rhombohedral CsRhS2 (R-3m) by PBEsol → E_f -0.79 eV atom⁻¹